| Crystal | Case | Method | Remark | Stable charge state at the a-Al₂O₃ VBM [e] | Equilibrium defect charge in the n-type limit, E_F = E_C of amorphous Al₂O₃ [e] |
|---|---|---|---|---|---|
| an O vacancy near the interface of amorphous Al2O3 on amorphous SiO2 | 3.0 Å into the amorphous SiO2 from interface 2, at a site bonded to 2 Si | r2SCAN | one site in one model; shallow levels aren't counted | 2 | 0.00 |